Simulation summary

| Formula | Case | Functional | Lowest optical phonon at the zone centre (negative if imaginary) [cm⁻¹] |
|---|---|---|---|
| titanium tin selenide (TiSnSe₄) | isolated sheet, biaxial strain ε_∥ = -0.75% | DFT-PBEsol | 18.82 |